Calculated properties

| Crystal | Symmetry | System | Method | Ionization potential [eV] |
|---|---|---|---|---|
| Sn6SiO8 | P63mc | (10-10) surface | r2SCAN | 5.21 |
| BaSrCeZrO6 | P-1 | (1-12) surface | r2SCAN | 5.72 |